Calculated properties

With DFT-r2SCAN, we obtain for cobalt diffusing interstitially in HZO (HfZrO4) (space group Pc) (an ordered alloy, path: the lowest for long-range travel along one line, charge +3) (remark: a change of spin could lower the barrier; not checked against measurements) a diffusion energy barrier of 3.15 eV.
Calculations on Al–vacancy pair on the Ni sublattice in intermetallic Al3Ni (space group Pnma) with DFT-r2SCAN (remark: this method missed its lab check on diffusion in compounds; a lower path may exist) yield a migration energy along a of 2.99 eV, an activation energy for diffusion along a (formation + migration), stoichiometric crystal at 300 °C of 5.68 eV, a migration energy E_m (∥ b) of 2.30 eV, a Q_b (formation plus migration), stoichiometric composition at 300 °C of 4.99 eV, a migration barrier along c of 2.99 eV and a c-axis diffusion activation energy Q, E_f + E_m, stoichiometric composition at 300 °C of 5.68 eV.
Calculations on Al migration by the vacancy mechanism in Rh (space group Fm-3m) (path: the lowest for long-range travel, on Rh's site, paired with a vacancy of Rh) with DFT-PBEsol yield a diffusion energy barrier of 1.78 eV.
With DFT-PBEsol, we obtain for S migration by the interstitial mechanism in InGaZnO4 (space group P2/m) (with its cations ordered, path: the lowest for long-range travel along one line, charge 0) (remark: not checked against measurements) a diffusion energy barrier of 0.57 eV.
Calculations on diffusion of the Ti_Ru-Vac_Ru complex in hcp ruthenium metal (space group P6_3/mmc) (path: the lowest for long-range travel) with RPBE yield a diffusion energy barrier of 2.12 eV.
With RPBE on r²SCAN geometries, we obtain for molybdenum diffusing by the vacancy mechanism in cobalt disilicide (CoSi2) (space group Fm-3m) (substitutional on the Co site, paired with V_Co) (remark: not checked against measurements; a structure wasn't relaxed in its final electronic state; an upper bound; activation energies built on it missed their lab check) a 3D migration barrier of 2.24 eV and an E_saddle,max (solute hops) − E_min (solute–vacancy pair) of 1.16 eV.
With RPBE, we obtain for Al–Ti vacancy pair in intermetallic Al2Ti (space group Cmmm) (a < b setting) (remark: the same calculation in r2SCAN missed its lab check on diffusion in compounds; a lower path may exist) a migration energy along a of 1.36 eV, an activation energy for diffusion along a (formation + migration), stoichiometric crystal at 300 °C of 4.09 eV, an activation energy for a-axis migration, measured from the lowest-lying metastable configuration on the path of 0.95 eV, a migration energy E_m (∥ b) of 1.37 eV, a Q_b (formation plus migration), stoichiometric composition at 300 °C of 4.10 eV and a migration barrier along c of 1.59 eV.
Calculations on P migration by the vacancy mechanism in C54 TiSi2 (space group Fddd) (path: the lowest for long-range travel along one line, on Si's site, paired with a vacancy of Si) with RPBE (remark: not checked against measurements) yield a diffusion energy barrier of 0.82 eV.
Calculations on Si migration by the vacancy mechanism in zinc-blende GaAs (space group F-43m) (path: the lowest for long-range travel, on Ga's site, paired with a vacancy of Ga, charge -2) with DFT-PBEsol yield a diffusion energy barrier of 2.14 eV.
Calculations on fluorine diffusing interstitially in rock-salt zirconium mononitride (path: the lowest for long-range travel) with DFT-PBEsol (remark: not checked against measurements) yield a diffusion energy barrier of 1.86 eV, a migration volume (positive if pressure raises the barrier) of 4.0 Å^3, a dE_m/dε for in-plane biaxial strain, (001) plane (ε > 0 in tension, min. over orientations) of -411 meV/%, a dE_m/dε for in-plane biaxial strain, (001) plane (ε > 0 in tension, max. over orientations) of 44 meV/%, a min. dE_m/dε over orientations (uniaxial stress ∥ [100], tensile ε > 0) of -172 meV/% and an upper limit over orientations of the slope of hopping barrier versus tensile strain, uniaxial loading along [100] of 209 meV/%.
With DFT-r2SCAN, we obtain for diffusion of the Ta_Mo-Vac_Mo complex in bcc molybdenum (path: the lowest for long-range travel) a diffusion energy barrier of 1.46 eV.
Calculations on zinc diffusing interstitially in pentatitanium trisilicide (Ti5Si3) (space group P6_3/mcm) with optB86b-vdW on r²SCAN geometries (remark: not checked against measurements) yield an activation energy for migration in the [001] direction of 1.00 eV, an upper limit on the migration energy for diffusion in all three dimensions of 3.79 eV and a formation energy of the highest transition state for Zn migration, referenced to bulk Zn of 2.11 eV.
Calculations on cobalt diffusing interstitially in 3C-silicon carbide (space group F-43m) (path: the lowest for long-range travel, charge 0) with DFT-PBEsol (remark: not checked against measurements) yield a diffusion energy barrier of 2.70 eV, a migration volume (positive if pressure raises the barrier) of 4.4 Å^3, a dE_m/dε for in-plane biaxial strain, (001) plane (ε > 0 in tension, min. over orientations) of -141 meV/%, a dE_m/dε for in-plane biaxial strain, (001) plane (ε > 0 in tension, max. over orientations) of -47 meV/%, a min. dE_m/dε over orientations (uniaxial stress ∥ [110], tensile ε > 0) of -107 meV/% and an upper limit over orientations of the slope of hopping barrier versus tensile strain, uniaxial loading along [110] of 28 meV/%.
With HSE06 on r²SCAN geometries, we obtain for silicon diffusing interstitially in titanium aluminum carbide (Ti2AlC) (space group P6_3/mmc) (remark: not checked against measurements; a hybrid on so coarse a k-mesh is unreliable in a metal) an in-plane migration barrier, (001) plane of 0.25 eV.
With DFT-r2SCAN, we obtain for carbon diffusing interstitially in diamond-cubic germanium (path: the lowest for long-range travel, charge 0) a diffusion energy barrier of 0.56 eV.
With RPBE on r²SCAN geometries, we obtain for ruthenium diffusing by the vacancy mechanism in dimolybdenum nitride (Mo2N) (space group I4_1/amd) (substitutional on the Mo site, paired with V_Mo) (remark: not checked against measurements; the host's order may not be its lowest; the perfect host can distort, which makes this less sure; the ideal crystal is unstable in this method; a lower path may be missing; activation energies built on it missed their lab check) an in-plane migration barrier, (001) plane of 2.50 eV, an upper limit on the migration energy for diffusion in all three dimensions of 2.51 eV and an E_saddle,max (solute hops) − E_min (solute–vacancy pair) of 2.19 eV.
With DFT-PBEsol, we obtain for the Al vacancy on Al/Y-terminated C15 Al2Y(111) (non-reconstructed surface, lowest-γ termination) (remark: the same calculation in r2SCAN missed its lab check on pure metals' adatoms; a lower path may exist; a lower form of the defect may exist; this ideal face wouldn't be stable in equilibrium) a migration energy E_m of 2.55 eV and an effective diffusion barrier, formation energy plus migration barrier, stoichiometric crystal at 300 °C of 3.84 eV.
Calculations on an aluminum self-interstitial (Al_i) in intermetallic Cu2Al3 (space group P-3m1) with RPBE (remark: the same calculation in r2SCAN missed its lab check on diffusion in compounds) yield an in-plane migration energy E_m (⊥ c) of 0.43 eV, a Q⊥c (formation plus migration), stoichiometric crystal at 300 °C of 1.59 eV, a migration barrier along c of 0.50 eV and a c-axis diffusion activation energy Q, E_f + E_m, stoichiometric composition at 300 °C of 1.66 eV.
With RPBE, we obtain for the zirconium adatom on the aluminum-terminated (0001) face of Zr4Al3 in the P6/mmm structure (non-reconstructed surface, lowest-γ termination) (remark: the same calculation in r2SCAN missed its lab check on pure metals' adatoms; may include the magnetism of the slab's underside; uses lower magnetic states in which it wasn't relaxed) a migration energy E_m of 1.74 eV and an effective diffusion barrier, formation energy plus migration barrier, stoichiometric crystal at 300 °C of 2.37 eV.
With DFT-HSE06, we obtain for diffusion of the Sn_Si-Vac_Si complex in diamond cubic silicon (space group Fd-3m) (path: the lowest for long-range travel, charge -1) a diffusion energy barrier of 1.45 eV.
Calculations on Pt–vacancy pair on the Al sublattice in intermetallic PtAl (space group P2_13) with RPBE (remark: the same calculation in r2SCAN missed its lab check on diffusion in compounds) yield a diffusion energy barrier of 1.13 eV and an activation enthalpy of diffusion, ΔH_f + ΔH_m, at stoichiometry and 300 °C of 3.73 eV.
Calculations on the Al adatom on Al/Cu-terminated θ-CuAl2(101) (surface atoms repositioned to the most stable arrangement identified in the cell of the ideal termination) with RPBE (remark: the same calculation in r2SCAN missed its lab check on pure metals' adatoms; this form of the face wouldn't be stable in equilibrium; the path runs obliquely to this direction) yield a migration energy barrier in the [-1-11] direction of 0.57 eV, an activation energy Q for [-1-11] diffusion, formation plus migration, at exact stoichiometry and 300 °C of 1.10 eV, a migration barrier perpendicular to [-1-11] of 0.60 eV and a sum of formation and migration energies for diffusion across [-1-11], stoichiometric composition at 300 °C of 1.12 eV.
With DFT-r2SCAN, we obtain for molybdenum diffusing interstitially in nickel monosilicide (NiSi) (space group Pnma) (short axis b, intermediate axis a, long axis c) (remark: not checked against measurements) an activation energy for migration in the [010] direction of 3.08 eV, an in-plane migration barrier, (001) plane of 3.17 eV, an upper limit on the migration energy for diffusion in all three dimensions of 3.50 eV, a formation energy of the highest transition state for Mo migration, referenced to bulk Mo of 5.20 eV, a ΔE (true interstitial − most stable form, on a host atom's site) of 2.25 eV and a direct interstitial hopping barrier (no intermediate substitutional configuration) of 1.12 eV.
Calculations on diffusion of the Al vacancy along the coincidence interface of Al3Sc(111) with Ti(0001) (near-coincidence match 1:4, rotated through 0°, Ti layer strained in plane by -1.6% and -1.6%) with DFT-PBEsol (remark: the same calculation in r2SCAN missed its lab check; an idealized interface) yield an energy barrier to migration along [10-1] of 1.07 eV, an energy barrier to migration along [-12-1] of 1.07 eV, a lowest-direction migration energy relative to bulk of 0.08 eV and a migration barrier in the easiest direction minus the bulk's, plus the segregation energy of 0.35 eV.